Calculated properties

tetragonal BaSrOTe (space group P4/nmm, No. 129), superlattice with 1/1 periodicity by r2SCAN (remark: doubtful: two programs disagree under PBEsol) → directionally averaged hole effective mass (harmonic mean) 0.823 m₀
monoclinic La$_2$NiPtGe$_4$ (space group C2/m, No. 12), superlattice with 2/2 periodicity by PBEsol → atomic volume 19.7 A^3/atom
trigonal InCu$_5$ (space group P-3m1, No. 164) by LDA (remark: doubtful: it includes the strain energy of another functional's geometry) → ΔE$_f$ 0.28 eV per atom
orthorhombic PtPdCo$_3$ (space group Imm2, No. 44) by PBEsol → theoretical band-gap energy 0.00 eV
Y2RuZnB (space group P4/mmm) by WC → average DOS within approximately ±0.4 eV of the Fermi level 0.564 states/eV per atom
NiAs-type IrSn (space group P6$_3$/mmc, No. 194) by r2SCAN → ΔE$_f$ -0.27 eV per atom
rhombohedral Li$_4$ReWS$_6$ (space group R32, No. 155), superlattice with 2/2 periodicity by PBEsol → theoretical band-gap energy 0.00 eV
hexagonal HfRuSi (space group P-6m2, No. 187) by MACE-MPA-0 (machine-learned potential) → VRH shear modulus G 40.69 GPa, Young's modulus (Voigt–Reuss–Hill average) 112.7 GPa, elastic tensor component C$_{11}$ 270.9 GPa, elastic tensor component C$_{12}$ 232.1 GPa, elastic tensor component C$_{13}$ 92.96 GPa, elastic tensor component C$_{33}$ 184.2 GPa
VAg2 (space group C2/m) by r2SCAN → average DOS within approximately ±0.4 eV of the Fermi level 0.581 states/eV per atom
triclinic Th$_2$SnPbS$_6$ (space group P-1, No. 2), superlattice with 2/2 periodicity by MACE-MPA-0+D3(BJ) (machine-learned potential) → atomic volume 24.4 A^3/atom
tetragonal NiPdB (space group P4/nbm, No. 125), superlattice with 2/2 periodicity by SOGGA11 → atomic volume 10.8 A^3/atom
Mg3ZnSe2S2 (space group Pm), 2 + 2 superlattice by mBJ → median of the optical transition energies 7.657 eV